Computed values

formula; symmetry; expt.; theory; result
trigonal BiScUO₆; P-31c; -; r²SCAN shifted to the HSE06 gap; "long-wavelength index of refraction 2.22; electronic dielectric constant 4.94; n(589 nm) 2.31; optical birefringence (λ → ∞) 0.109; birefringence (λ = 589 nm) 0.108; νd 19"
tetragonal ordered Sr₀.₈Ca₀.₂Te; I4/mmm; -; r²SCAN+rVV10 shifted to the HSE06 gap; "long-wavelength index of refraction 2.35; electronic dielectric constant 5.52; n(589 nm) 2.52; optical birefringence (λ → ∞) 0.001; birefringence (λ = 589 nm) 0.002; direct-transition absorption onset at α = 1 × 10⁴ cm⁻¹ 3.19 eV"
cubic Ra₂CrNbO₆; Fm-3m; -; r²SCAN+U shifted to the HSE06 gap; "long-wavelength index of refraction 2.24; electronic dielectric constant 5.03; n(589 nm) 2.32; νd 23; direct-transition absorption onset at α = 1 × 10⁴ cm⁻¹ 4.14 eV; computed E_onset − Eg 0.49 eV"
monoclinic YPaSe₄; C2/m; -; r²SCAN+rVV10 shifted to the HSE06 gap; "long-wavelength index of refraction 2.57; electronic dielectric constant 6.62; n(589 nm) 2.87; optical birefringence (λ → ∞) 0.346; birefringence (λ = 589 nm) 0.520; direct-transition absorption onset at α = 1 × 10⁴ cm⁻¹ 2.27 eV"
orthorhombic C₄H₁₄F₅InN₂; Ibam; -; r²SCAN+rVV10 shifted to the HSE06 gap; "long-wavelength index of refraction 1.51; electronic dielectric constant 2.27; n(589 nm) 1.52; optical birefringence (λ → ∞) 0.005; birefringence (λ = 589 nm) 0.005; νd 81"
monoclinic Ca₂WO₅; P2₁/c; -; r²SCAN shifted to the HSE06 gap; "long-wavelength index of refraction 2.07; electronic dielectric constant 4.30; n(589 nm) 2.14; optical birefringence (λ → ∞) 0.137; birefringence (λ = 589 nm) 0.154; νd 24"
triclinic Li₂V₃O₆; P1; -; r²SCAN+U shifted to the HSE06 gap; "long-wavelength index of refraction 2.35; electronic dielectric constant 5.50; n(589 nm) 3.81; optical birefringence (λ → ∞) 0.745; birefringence (λ = 589 nm) 3.413; direct-transition absorption onset at α = 1 × 10⁴ cm⁻¹ 2.09 eV"
triclinic (C₆H₁₀N₂)(ClO₄)₂; P-1; -; r²SCAN+rVV10 shifted to the HSE06 gap; "long-wavelength index of refraction 1.68; electronic dielectric constant 2.83; n(589 nm) 1.71; optical birefringence (λ → ∞) 0.173; birefringence (λ = 589 nm) 0.192; νd 39"
triclinic Li₂BiS₃; P-1; -; r²SCAN shifted to the HSE06 gap; "long-wavelength index of refraction 2.60; electronic dielectric constant 6.75; n(589 nm) 2.96; optical birefringence (λ → ∞) 0.350; birefringence (λ = 589 nm) 0.450; direct-transition absorption onset at α = 1 × 10⁴ cm⁻¹ 2.19 eV"
MgAl2Te4; P-42m; -; r²SCAN+rVV10 shifted to the HSE06 gap; "long-wavelength index of refraction 2.56; electronic dielectric constant 6.54; n(589 nm) 2.77; optical birefringence (λ → ∞) 0.013; birefringence (λ = 589 nm) 0.023; direct-transition absorption onset at α = 1 × 10⁴ cm⁻¹ 2.50 eV"
monoclinic Y₂SnCl₈; C2/m; -; r²SCAN+rVV10 shifted to the HSE06 gap; "long-wavelength index of refraction 1.99; electronic dielectric constant 3.96; n(589 nm) 2.05; optical birefringence (λ → ∞) 0.143; birefringence (λ = 589 nm) 0.160; νd 22"
Mg2ZnNiO4; P2/m; -; r²SCAN+U shifted to the HSE06 gap; "long-wavelength index of refraction 1.88; electronic dielectric constant 3.52; n(589 nm) 1.91; optical birefringence (λ → ∞) 0.003; birefringence (λ = 589 nm) 0.004; νd 42"
orthorhombic Ba₂SrF₆; Immm; -; r²SCAN shifted to the HSE06 gap; "long-wavelength index of refraction 1.49; electronic dielectric constant 2.23; n(589 nm) 1.50; optical birefringence (λ → ∞) 0.001; birefringence (λ = 589 nm) 0.001; νd 95"
monoclinic Cs₃ScPu₂Se₆; C2/m; -; r²SCAN+rVV10 shifted to the HSE06 gap; "long-wavelength index of refraction 2.23; electronic dielectric constant 4.99; n(589 nm) 2.36; optical birefringence (λ → ∞) 0.157; birefringence (λ = 589 nm) 0.231; direct-transition absorption onset at α = 1 × 10⁴ cm⁻¹ 2.74 eV"
ZnSe; R3m; "ZnSe (F-43m): refractive index = 2.61 (at 600 nm, CVD material); ZnSe (cubic, F-43m): electronic permittivity = 5.9"; r²SCAN shifted to the HSE06 gap; "long-wavelength index of refraction 2.45; electronic dielectric constant 6.02; n(589 nm) 2.62; optical birefringence (λ → ∞) 0.012; birefringence (λ = 589 nm) 0.010; direct-transition absorption onset at α = 1 × 10⁴ cm⁻¹ 2.49 eV"
Sr(AsF6)F; P-1; -; r²SCAN shifted to the HSE06 gap; "long-wavelength index of refraction 1.44; electronic dielectric constant 2.06; n(589 nm) 1.44; optical birefringence (λ → ∞) 0.016; birefringence (λ = 589 nm) 0.016; νd 100"